DFT results

At the DFT-HSE06 level, orthorhombic caesium lead bromide shows a calculated minimum direct band gap of 3.850 eV. At the PBEsol0 level, tetragonal barium dioxide (No. 139) (sheared by +1.2% between the [001] and [110] axes) shows a calculated minimum direct band gap of 4.440 eV. At the HSE06+D3 level, zirconium platinum sulfide (Zr2PtS6) (No. 164) (+3% uniaxial deformation along [1-100], cell otherwise fixed) shows a calculated minimum direct band gap of 1.972 eV, a strain energy of 9.161 meV/atom and a uniaxial normal stress (compression negative) of 4.550 GPa. At the HISS level, In3Al4P7 (R3m) shows a calculated minimum direct band gap of 3.049 eV.